Calculated properties

α-V2Mg2O7 by DFT-r2SCAN -> electronic permittivity 3.57, ionic permittivity 4.70, refractive index 1.89, birefringence 0.114, reflectance below the gap 0.095, electronic polarisability 14.2 Å³ per formula unit
cubic AlLiK2F6 (space group Fm-3m) by DFT-r2SCAN -> electronic permittivity 2.03, ionic permittivity 4.87, refractive index 1.42, birefringence 0.000, reflectance below the gap 0.031, electronic polarisability 7.27 Å³ per formula unit [observed: AlLiK2F6 (phase not stated): refractive index = 1.39 (at 589 nm, least principal value)]